{"formula": "amorphous In-Ga-Zn oxide (In:Ga:Zn = 1:1:2)", "case": "O atom (bonded to 1 In and 2 Zn; 3.98 Å from the defect) at interstitial H (charge -1; as a hydroxyl; nearest metals Ga at 2.5 Å, In at 2.7 Å, Ga at 2.8 Å, In at 3.0 Å and Zn at 3.1 Å)", "xc": "HSE06 on r2SCAN geometries", "remark": "such values missed their lab check; a learned potential made the glass; the structure isn't a minimum in HSE06; metals trap two of the electrons, and in HSE06 such forms are almost never as stable as charge +1; includes a lasting rearrangement of the glass; the sign means little, as η is near 1", "nuclear quadrupole coupling constant C_Q of ¹⁷O [MHz]": 5.15}